DFT results

Ge on Si's site with added H near the interface of nitrided SiO2 on the polar faces of 4H-SiC, 3.2 Å into the 4H-SiC from interface 1, the Si face, (0001), of 4H-SiC against nitrided SiO2
functional: HSE06 hybrid DFT
remark: one site in one model; a metastable level; this method missed its lab check
E_t − E_v (+1/0), 4H-SiC: 2.22 eV
E_t − E_v (0/-1), 4H-SiC: 1.85 eV